{"compound": "interstitial C at the interfaces of SiO2 with both polar surfaces of 4H-SiC", "system": "6.8 Å into the 4H-SiC from interface 1, the Si face, (0001), of 4H-SiC against SiO2, bonded to 1 C + 2 Si at charge +2, bonded to 1 C + 3 Si at charge -2", "method": "HSE", "remark": "one site in one model; this method missed its lab check", "ε(0/-1) − E_VBM, a-SiO2 [eV]": 4.46, "(0/-1) charge transition level below the CBM of amorphous SiO2 [eV]": 3.01, "thermodynamic transition level ε(-1/-2) relative to the 4H-SiC valence band maximum [eV]": 2.76, "energy of the 4H-SiC CBM above the -1/-2 transition level [eV]": 0.38, "ε(-1/-2) − E_VBM, a-SiO2 [eV]": 4.83, "(-1/-2) charge transition level below the CBM of amorphous SiO2 [eV]": 2.64}
{"compound": "Si vacancy near the interface of SiO2 on Si(001) under 1.5% biaxial compression", "system": "7.7 Å into the Si from interface 1, at a site bonded to 4 Si", "method": "HSE", "remark": "one site in one model; this method missed its lab check", "ε(-1/-2) − E_VBM, a-SiO2 [eV]": 4.34, "(-1/-2) charge transition level below the CBM of amorphous SiO2 [eV]": 3.13}
{"compound": "interstitial O atom in the vicinity of the a-SiO2/a-InGaZnO4 interface", "system": "1.7 Å into the amorphous InGaZnO4 from interface 2, bonded to 1 O at charge +2, bonded to 1 Ga + 1 In + 1 Zn at charge -2", "method": "HSE", "remark": "one site in one model; the glass itself may hold the carrier; not converged with the cell's size; this method missed its lab check", "ε(0/-2) − E_VBM, a-SiO2 [eV]": 3.25, "(0/-2) charge transition level below the CBM of amorphous SiO2 [eV]": 4.22}
{"compound": "O vacancy near the SiO2/Si0.75Ge0.25(001) interface, Si0.75Ge0.25 coherently strained to Si", "system": "0.7 Å into the amorphous SiO2 from interface 2, at a site bonded to 2 Si", "method": "HSE", "remark": "one site in one model; one charge is only metastable; this method missed its lab check", "ε(+2/0) − E_VBM, a-SiO2 [eV]": 3.35, "(+2/0) charge transition level below the CBM of amorphous SiO2 [eV]": 4.12, "thermodynamic charge-state transition energy (+1/0) from the valence band top of Si0.75Ge0.25 [eV]": -1.74, "energy from the +1/0 defect transition level up to the Si0.75Ge0.25 CBM [eV]": 2.66, "ε(+1/0) − E_VBM, a-SiO2 [eV]": 2.60, "(+1/0) charge transition level below the CBM of amorphous SiO2 [eV]": 4.87}
{"compound": "Ti on Hf's site near the interface of amorphous HfO2 on amorphous SiO2", "system": "0.4 Å into the amorphous HfO2 from interface 2, at a site bonded to 7 O", "method": "HSE", "remark": "one site in one model; the glass itself may hold the carrier; includes a wider rearrangement of the stack; not converged with the cell's size; this method missed its lab check", "ε(-3/-4) − E_VBM, a-SiO2 [eV]": 5.67, "(-3/-4) charge transition level below the CBM of amorphous SiO2 [eV]": 1.80}
{"compound": "N vacancy near the interface of SiO2 on Si3N4", "system": "2.4 Å into the amorphous Si3N4 from interface 2, at a site bonded to 3 Si", "method": "HSE", "remark": "one site in one model; this method missed its lab check", "ε(0/-1) − E_VBM, a-SiO2 [eV]": 5.04, "(0/-1) charge transition level below the CBM of amorphous SiO2 [eV]": 2.43}
{"compound": "an N vacancy near the interface of SiO2 on GaN(1-100)", "system": "1.8 Å into the GaN from interface 2, at a site bonded to 4 Ga", "method": "HSE", "remark": "one site in one model; one charge is only metastable; not converged with the cell's size; this method missed its lab check", "ε(-2/-3) − E_VBM, a-SiO2 [eV]": 5.77, "(-2/-3) charge transition level below the CBM of amorphous SiO2 [eV]": 1.70}
{"compound": "O vacancy near the SiO2/Si0.5Ge0.5(001) interface, Si0.5Ge0.5 coherently strained to Si", "system": "2.7 Å into the amorphous SiO2 from interface 1, at a site bonded to 2 Si", "method": "HSE", "remark": "one site in one model; one charge is only metastable; not converged with the cell's size; this method missed its lab check", "ε(+2/0) − E_VBM, a-SiO2 [eV]": 2.17, "(+2/0) charge transition level below the CBM of amorphous SiO2 [eV]": 5.31}